Calculated properties

formula	system	method	remark	result
reaction 16/3 Al3Sc(s) + [Sc(N(CH3)2)3]2(g) → 4 Al4C3(s) + 4/3 ScH2(s) + 6 ScN(s) + 50/3 H2(g)	-	r²SCAN+rVV10//rev-vdW-DF2	this method missed its lab check, putting depositions too far uphill	electronic reaction energy ΔE_r -14.55 eV; reaction free energy at 200 °C with each gas at 1 bar -26.09 eV; reaction free energy at 300 °C with each gas at 1 bar -27.64 eV; reaction free energy at 400 °C with each gas at 1 bar -29.25 eV
(111) face of silicon whose topmost atoms each carry a single hydrogen atom	O atom (in Cl2HMoO2; bonded to Mo) of reacted MoO2Cl2 (split into Cl2MoO (on H and Si) and O (on Si)), coverage 0.87 per nm²	r²SCAN+rVV10	other products may be lower	d(O–Mo) 1.65 angstrom; vertical offset Δz from the highest non-H atom of the pre-adsorption surface 2.7 angstrom
bare rutile SnO2(110)	ordered monolayer of the thiol C8H18S (R-SH → RS* + H*, R = octyl, H* on a surface anion), 3.11 molecules per nm², 2 per cell	optB88-vdW on rev-vdW-DF2 geometries	this kind of calculation missed its lab check; sensitive to the slab's thickness; such changes were mostly too negative	work function change upon coating (vacuum level shift, no band bending) -1.40 eV
bare (110) face of molybdenum	MoCl5 adsorbed on a full inhibitor layer of benzenethiol (bound by PhSH → C6H5* + S* + ½ H2; 2.0 per nm²), 1.54 nm² cell	transition-state theory on r²SCAN+rVV10	not checked against measurements; with estimated vibrations	E_a(molecular desorption, 400 °C) in the Arrhenius rate law 2.69 eV; log10(A_des / s⁻¹) for molecular desorption at 400 °C 18.1; lg(k_des/s⁻¹), molecular desorption, T = 250 °C -7.9; lg(k_des/s⁻¹), molecular desorption, T = 400 °C -2.1; lg(k_des/s⁻¹), molecular desorption, T = 550 °C 1.6